Computed values

r²SCAN with hybrid band edges gives a GaN channel with an a-Al<sub>0.5</sub>Sc<sub>0.5</sub>O<sub>0.91</sub>N<sub>0.39</sub> dielectric (remark: a learned potential made the glass) a hole barrier from GaN into Al<sub>0.5</sub>Sc<sub>0.5</sub>O<sub>0.91</sub>N<sub>0.39</sub> of 0.371 eV.

r²SCAN+rVV10 with HSE06 band edges predicts that hexagonal C(0001)/tetragonal ZnSiAs<sub>2</sub>(110) (remark: this method failed a lab check: a barrier's change between two metals on one substrate) has an electron Schottky barrier of 1.01 eV and a hole Schottky barrier of 0.685 eV.

r²SCAN+rVV10 with HSE06 band edges predicts that Fm-3m Al(110) on I4/mmm Dy2O2Te(103) (remark: this method failed a lab check: a barrier's change between two metals on one substrate; 4f levels left out) has an electron Schottky barrier of 0.218 eV and a hole Schottky barrier of 1.45 eV.

r²SCAN+rVV10 gives the cubic LaCd(100)/cubic ScPdSb(100) interface, fit 2 a closest atomic contact across the interface of 2.82 Å and an interface dipole potential step ΔV of -1.02 eV.